Calculated properties

compound & space group & method & remark & formation energy referenced to the I4/mmm phases of Cs2CaCl2I2 and Cs2CaBr2I2 [meV atom⁻¹] \\
\hline
Cs2CaBrClI2 & Immm & HISS+SOC & doubtful: it includes the strain energy of another functional's geometry & 0.417 \\